Calculated properties

crystal  space group  functional  B0 [GPa]
rubidium tin telluride RbSnTe2  I4/mcm  DFT-r2SCAN  17
Ba2MnGe2O7  P-421m  DFT-r2SCAN  79
calcium silver germanide CaAg2Ge2  I4/mmm  DFT-r2SCAN  74
silver platinum selenide AgPt2Se3  P-3m1  r2SCAN+rVV10  72
SmCuO2  R-3m  DFT-r2SCAN  123
zirconium copper silicide Zr2CuSi2  C2/m  DFT-r2SCAN  153
thulium phosphide Tm3P2  P-3m1  r2SCAN+rVV10  72
copper mercury indium sulfide Cu2HgIn2S5  C2221  r2SCAN+rVV10  73